{"compound": "amorphous ternary oxide containing indium and zinc in a mole ratio of 1 to 1", "system": "O atom (bonded to 3 In and 1 Zn; 2.95 Å from the defect) at an O vacancy with one H 2.0 Å away (charge -1; as H on metal; the missing O was bonded to 3 In and 1 Zn; the metals nearest to the vacant site are Zn at 1.5 Å, In at 2.0 Å, In at 2.3 Å, In at 2.8 Å and In at 3.0 Å)", "method": "r2SCAN", "remark": "not checked against measurements; a learned potential made the glass; it may ionize in a larger cell; metals trap two of the electrons, and in HSE06 such forms are almost never as stable as charge +1; without the cell's charged background, about 0.2 eV higher per unit of positive charge; with the core hole its sign may differ", "initial-state ΔBE(O 1s) vs. the O mean in the defect-free film [eV]": 0.31, "defect-induced initial-state shift in the O 1s binding energy of the same atom [eV]": 0.06}
{"compound": "InGaZnO4", "space_group": "P2/m", "system": "N on O's site next to Sn on In's site, with its cations ordered, on the In site with 6 O neighbours at a mean 2.19 Å and the O site with 1 Ga + 3 In neighbours at a mean 2.15 Å, net spin 1 μB at charge +3 and 2 μB at charge +2, in a metastable form at charge +2", "method": "HISS", "remark": "it has rearranged away from the named sites; one charge is never the lowest (negative U); the pair isn't bound at some charges; one vibration describes it poorly; such barriers missed their lab check, and real ones can be far lower", "classical hole-capture energy barrier from the crossing of the configuration-coordinate curves, initial charge +2 [eV]": 1.17}
{"compound": "zincblende GaAs", "system": "complex formed by a sulfur dopant on an arsenic site and a vacancy on the gallium sublattice, overall spin moment 2 μB when the defect charge is 0, 1 μB when it is -1", "method": "HSE06 + one-dimensional multiphonon theory", "remark": "the spin is unsure; from an extrapolated curve; near or past the s-wave limit, so it only shows fast capture; such values missed their lab check badly, and real capture can be far faster", "σ_p (direct multiphonon, 300 K, q = -1) [cm²]": 2.4e-13, "σ_p (direct multiphonon, 150 K, q = -1) [cm²]": 4.8e-13, "σ_p (direct multiphonon, 450 K, q = -1) [cm²]": 1.5e-13, "hole capture coefficient C_p at 300 K by direct multiphonon capture, initial charge state -1 [cm³/s]": 3.6e-06, "E_a of the hole-capture cross-section σ_p(T) around 300 K (initial charge state q = -1) [eV]": -0.03}
{"compound": "a-InGaZnO (In:Ga:Zn = 1:4:1)", "system": "O atom (bonded to 1 In, 1 Ga and 1 Zn; 3.71 Å from the defect) at an O vacancy holding one H (charge -1; as H on metal; the missing O was bonded to 1 In, 1 Ga and 1 Zn; nearest metals Ga at 1.7 Å, In at 2.0 Å, Zn at 2.2 Å, Ga at 3.2 Å and Ga at 3.7 Å)", "method": "r2SCAN", "remark": "such values missed their lab check; a learned potential made the glass; metals trap two of the electrons, and in HSE06 such forms are almost never as stable as charge +1", "¹⁷O quadrupole coupling constant (C_Q) [MHz]": 4.53, "quadrupolar asymmetry parameter η_Q": 0.29}
{"compound": "alpha-Al2O3", "space_group": "R-3c", "system": "Re on Al's site, charge -1, spin 1/2, about C1 symmetry, nucleus: Al with 6 O at 1.81 to 2.00 Å, 3.28 Å from the atom with the most spin", "method": "HSE06", "remark": "the isotropic part lacks core polarization", "²⁷Al Fermi contact coupling A_iso [MHz]": 9.77, "²⁷Al dipolar hyperfine coupling b (A_∥ = a_iso + 2b) [MHz]": 0.79}
{"compound": "a free-standing (011) film of 8 cation layers cut from polar orthorhombic (Pca21) Hf0.5Zr0.5O2", "system": "polar axis c, Hf and Zr in alternate planes, 1×2 cell, with 1 × (OH⁻ added on the positive face and H⁺ added on the negative face) per 75 Å² cell", "method": "r²SCAN+rVV10", "remark": "not checked against measurements; sensitive to the arrangement of H; the k-mesh can miss a band edge", "E_ea relative to the bulk conduction-band edge (negatively polarised face) [eV]": 2.11}
{"compound": "ordered In₀.₅Al₀.₅P", "space_group": "#115", "system": "palladium dopant on an indium site, best-case growth conditions for incorporation, μ_Pd = -0.79 eV and μ_In = -0.4 eV with the elemental standard states as zero", "method": "r²SCAN with HSE06 band edges", "remark": "not checked against measurements", "E_form at the VBM (q = +2) [eV]": 2.00, "E_form at the VBM (q = +1) [eV]": 1.94, "E_form at the VBM (q = 0) [eV]": 2.37, "E_form at the VBM (q = -1) [eV]": 3.35, "E_form at the VBM (q = -2) [eV]": 4.96, "defect formation energy at mid-gap [eV]": 2.22}
{"compound": "the reaction Ir(acac)(CO)* → Ir(CO)* + acac* on Ir(100)", "system": "acac: acetylacetonate", "method": "r²SCAN+rVV10//rev-vdW-DF2", "remark": "the same calculation in rev-vdW-DF2 missed its lab check; the saddle is mainly another motion than the bond's breaking", "reaction barrier measured from the adsorbed reactant [eV]": 0.74}
{"compound": "Mo at the coincidence interface of Cu(111) with Ru(0001)", "system": "one solute atom per 0.72 nm², matched at 13:12 surface cells, rotated by 16.1°, Ru strained by -2.7% and -2.7%", "method": "PBEsol", "remark": "not checked against measurements; an idealized interface, with no sites tried inside the Ru", "solute segregation energy to the lowest-energy site from a substitutional site in bulk Cu (negative if bound) [eV]": -1.21}
{"compound": "amorphous In-Ga oxide (In:Ga = 1:1)", "system": "In atom (bonded to 5 O; 3.69 Å from the defect) at an O vacancy (charge 0; the missing O was bonded to 2 In and 1 Ga; nearest metals Ga at 1.6 Å, In at 2.0 Å, In at 2.3 Å, In at 3.6 Å and In at 3.7 Å)", "method": "HSE06 on r²SCAN geometries", "remark": "such values missed their lab check, which had only other elements; a learned potential made the glass", "¹¹⁵In quadrupolar coupling constant C_Q [MHz]": -170}
{"compound": "wurtzite GaN", "space_group": "P63mc", "system": "Ca on Ga's site next to Mn on Ga's site, net spin 3 μB at charge 0 and 4 μB at charge -1", "method": "DD-r²SCAN", "remark": "such values missed their lab check", "PL band width W(0 K) for electron capture by the 0 state [eV]": 0.52, "PL FWHM (0 K, hole capture, initial charge -1) [eV]": 0.42}
{"compound": "Ga₂O₃ monolayer in the α-In₂Se₃ structural family", "system": "with sixfold metals and the middle anion centred (AbCaB), on the polar form's lattice", "method": "HSE06 on r²SCAN+rVV10 geometries", "remark": "not checked against measurements", "total energy referenced to the polar state [meV per 5-atom cell]": 159.86}
{"compound": "an extra Ir atom in amorphous MgAl2O4", "system": "charge 0, mean over cells", "method": "HSE06 on r²SCAN geometries", "remark": "not checked against measurements; a learned potential made the glass; a lower path may be missing", "effective migration barrier over 10 Å, measured from the lowest site [eV]": 2.53}
{"compound": "product-side complex on the gas-phase ligand-exchange pathway from Al(CH₃)₂Cl + BBr₃ to Al(CH₃)BrCl + BBr₂CH₃", "system": "singlet spin state", "method": "r²SCAN-D4//ωB97X-D3(BJ)", "remark": "not checked against measurements", "ΔH_298 with respect to the isolated reactants [kJ/mol]": -148.9}
{"compound": "4H-SiC", "space_group": "P63mc", "system": "Cl on C's site, 4H polytype, hexagonal (h) C site, charge -1", "method": "r2SCAN", "separation between the chlorine atom and each of its 2 nearest silicon atoms [Å]": 2.18, "Cl–Si stretching force constant for the 2 nearest Si neighbors [eV/Å²]": 4.8, "separation between chlorine and its 3rd closest neighbouring silicon atom [Å]": 2.60, "spring constant for stretching between chlorine and the 3rd closest silicon atom [eV/Å²]": 0.7, "interatomic distance r(Cl–Si) to the 4th closest Si atom [Å]": 2.65, "Cl–Si stretching force constant for the 4th nearest Si atom [eV/Å²]": 1.2}
{"compound": "hydroxyl-terminated wurtzite ZnO(0001) with bridging OH at a surface density of 5.6 nm⁻²", "system": "surface Zn atom (bonded to 4 O; 1.3 Å below the adsorbate-free surface's top heavy atom; one of 2 alike) beside reacted iPrOH (split into C3H7O (on Zn) and H (on O)), surface coverage 0.92 nm⁻²", "method": "HSE06 ΔSCF on r²SCAN+rVV10 geometries", "remark": "the slab has an unscreened polarization field; the slab's own field lowers the top's lines by roughly 0.2 eV against the substrate's; its calibration, in a metal, may not carry over; other products may be lower", "binding energy E_b of the zinc 2p3/2 level with respect to the vacuum level of the surface without adsorbates (calibrated to one measured line) [eV]": 1024.79}
{"compound": "Si(111), with one H on each top Si atom", "system": "ordered monolayer of the alkene C8H7F9 (Si-H* + R-CH=CH2 → Si-CH2CH2R*, R = 1H,1H,2H,2H-perfluorohexyl), 2.61 molecules per nm², 1 per cell", "method": "rev-vdW-DF2", "remark": "this kind of calculation missed its lab check; such changes were mostly too negative", "work function change upon coating (vacuum level shift, no band bending) [eV]": 0.00}
{"compound": "Hf_W in WSi₂(112) (tetragonal, Si-terminated, site depth 1.2 Å)", "method": "rev-vdW-DF2", "Hf–W nearest-neighbour distance [Å]": 3.35}
{"compound": "orthorhombic Hf0.5Zr0.5O2(100) on amorphous SiO2", "system": "Hf atom (bonded to 8 O at 2.04 to 2.66 Å; 4.7 Å from the defect's centre; 0.7 Å into the orthorhombic Hf0.5Zr0.5O2 from the interface) at an O vacancy with added H (charge +3; 1.4 Å into the amorphous SiO2 from the interface) in a stack", "method": "PBEsol ΔSCF on HSE06 geometries", "remark": "atoms' shifts narrowly missed their lab check; one small model of the interface; the alloy is an ordered stand-in; includes a wider rearrangement of the stack; atoms move off their sites; the passivant doesn't stay bonded at the defect; the frozen core made Hf's shifts 21% too large in test molecules", "hafnium 4f binding-energy shift relative to the mean line inside defect-free orthorhombic Hf₀.₅Zr₀.₅O₂ [eV]": 1.25, "Hf 4f shift, initial-state part, relative to the mean line inside the defect-free orthorhombic Hf₀.₅Zr₀.₅O₂ [eV]": 1.16, "Hf 4f core-level shift due to final-state effects, taking as reference the mean line inside the defect-free orthorhombic Hf₀.₅Zr₀.₅O₂ film [eV]": 0.09}
{"compound": "cubic La2O3", "space_group": "Ia-3", "system": "Al on La's site, on the 24d site with 6 O neighbours at a mean 2.45 Å", "method": "HSE06", "nearest-neighbour distance d_NN of Al (neighbour: O), charge +2 [Å]": 1.80, "Al displacement from the ideal lattice site, charge state +2 [Å]": 0.64, "nearest-neighbour distance d_NN of Al (neighbour: O), charge 0 [Å]": 1.86, "Al displacement from the ideal lattice site, charge state 0 [Å]": 0.31, "nearest-neighbour distance d_NN of Al (neighbour: O), charge -1 [Å]": 1.82, "Al displacement from the ideal lattice site, charge state -1 [Å]": 0.76}
{"compound": "the aqueous cleavage of the Si-O bond of Si(OH)2-O in the ring Si(OH)2O(SiH2O)2 (a cluster model of strained SiO2) by H3PO4 with H3O⁺", "system": "3 further explicit waters, etchant at 1 mol/L, its parts already together, an alternative to the lowest path found, associative path", "method": "ωB97M-V/SMD//B3LYP-D4", "remark": "this method missed its lab check", "Gibbs free energy barrier at 25 °C (largest rise from the reactants or any preceding minimum) [kJ/mol]": 77.7}
{"compound": "Hf-doped α-Ga₂O₃ (space group R-3c), 1.56% Hf on the Ga sublattice, 6.5×10²⁰ cm⁻³", "system": "neutral dopants arranged periodically, cell fixed to the undoped r2SCAN cell", "method": "r2SCAN", "remark": "not checked against measurements", "SOC-induced change in E_F − E_CBM (undoped host, rigid-band approximation, same electron concentration) [eV]": 0.000}
{"compound": "wurtzite AlN", "space_group": "P63mc", "system": "Sc on Al's site next to Zr on Al's site, charge -1, spin 1, about Cs symmetry, nucleus: Al with 4 N at 1.83 to 1.90 Å, 3.24 Å from the atom with the most spin, mean of 2 alike", "method": "r²SCAN on HSE06 geometries", "remark": "the isotropic part lacks core polarization", "²⁷Al Fermi contact coupling A_iso [MHz]": 12.7, "²⁷Al dipolar hyperfine coupling b (A_∥ = a_iso + 2b) [MHz]": 0.77}
{"compound": "Pd 4-atom cluster supported on TiN(111) with a complete F layer occupying the next layer of N sites", "method": "r²SCAN+rVV10", "remark": "an idealized termination; this method missed its lab check; reactions weren't searched for, so a lower one may exist", "relative energy of the surface-bond-cleaving geometry versus the lowest-lying intact geometry [eV]": -0.73}